HISS predicts that aluminum tetraoxycarbide [Cmc21] has a calculated minimum direct band gap of 5.997 eV.

DFT-PBEsol predicts that TiRhPdAg [Pmmm] (cell parameters taken from ZrRhPdAg) has a min. optical phonon freq. at Γ (imag. as negative) of -41.01 1/cm.

DFT (r2SCAN) gives ordered In0.25Ga0.25Al0.5P [P-42m] (+2.4% uniaxial deformation along [001]) an energy relative to the unstrained structure of 3.339 meV atom⁻¹ and a uniaxial stress (+ tensile, − compressive) of 2.134 GPa.

DD-PBE0 predicts that ordered Sc0.5Al0.5N [R3m] has a calculated minimum direct band gap of 4.420 eV.

EAM (force field) predicts that CoPdCu [Imm2] has a bulk modulus B_0 of 148 GPa.

rMS-RPBEl gives LaAlSe2 [P21] (cell parameters taken from LaGaSe2) a calculated bandgap energy of 0.39 eV.

hybrid DFT (HSE06) predicts that ordered W0.75Mo0.25C [P-6m2] has a calculated bandgap energy of 0.00 eV.

LDA+U predicts that Ba2CoSbO6 [Fm-3m] (remark: not the ground state) has a total magnetic moment per atom of 0.40 μB per atom.

HISS gives HfRhCuSn [F-43m] a min. optical phonon freq. at Γ (imag. as negative) of 110.6 1/cm.

PET-OMAD-S (machine-learned potential) gives ScTaO4 [I-4m2] a bulk modulus B_0 of 172 GPa.

DFT (r2SCAN) predicts that Mn2Fe4Al5Sn [Imm2] has an E_f of -0.06 eV per atom.

DFT (LDA) gives MgPtPd2 [P4/mmm] (remark: doubtful) an average Fermi velocity of 3.616 10⁵ m/s.